Calculations on NaPrMo2O8 (space group I-4) with r²SCAN yield a volume of 14 Å^3/atom.

With r²SCAN, we obtain for GdMnAl4 (space group Cmcm) a signed spin polarisation of the current (majority +, minority −) of 0.00 %, a smallest unscreened plasma frequency for any polarisation direction of 2.15 eV, a maximum plasma frequency over all directions of 3.87 eV, an electron mean free path–resistivity product λρ_0 of 21.8 10⁻¹⁶ Ω m², a ρλ along the best axis of 13.8 10⁻¹⁶ Ω m² and a worst-axis ρλ product of 40.1 10⁻¹⁶ Ω m².